Computed values

Formula & Symmetry & System & Method & Remark & net magnetization [μ_B/atom] \\
\hline
Al4Cu2Fe & R-3m & (0001) face, 6.6 Å film & MS-B86bl & - & 0.1 \\
Cu5O8 & F-43m & - & WC & - & 0.4 \\
PdCo & - & thin (10-10)-oriented layer, about 9 Å thick ({211} on the underlying cubic axes), with Cu for the outermost Pd & r2SCAN & - & 1.1 \\
NiInF6 & R-3 & (10-10) face, 7.3 Å film & PBEsol & - & 0.2 \\
Al3VO6 & Cm & - & PBEsol & - & 0.2 \\
EuCd2Sb2 & P-3m1 & (0001) surface, 22.3 Å film & PBEsol+SOC & - & 1.4 \\
Co2Rh & P4/nmm & (100) face, 10.3 Å film & PBEsol & - & 1.2 \\
Au2MnMg & Fm-3m & (110) face, 6.8 Å film & PBEsol & - & 1.0 \\
Pu2Ni2Sn & P4/mbm & (100) surface, 7.0 Å film & optPBE-vdW & not the ground state & 2.1 \\
Li3SbNi2O6 & C2/m & - & r2SCAN & - & 0.3 \\
CsScMnBr6 & P312 & (11-20) surface, 3.4 Å film & PBEsol & - & 0.6 \\
VNiO4 & C2/m & - & PBEsol & - & 0.1 \\
FeMnTa2 & P4/mmm & (110) face, 4.3 Å film & HSE06 & - & 0.7 \\
VOF & P41212 & (001) surface, 6.1 Å film & PBEsol & - & 0.7 \\
HgMnSe2 & R-3m & (11-20) face, 5.0 Å film & r2SCAN & - & 0.8 \\
Ni3Fe & P4/nmm & (100) surface, 7.3 Å film & HSE06 & - & 1.4 \\